Computed values

With r²SCAN+rVV10, we obtain for Ag2BeSnSe4 (space group I-4) a bulk modulus of 59 GPa.
With r2SCAN, we obtain for monoclinic C3Hf2Ta (space group C2/m) a bulk modulus of 278 GPa.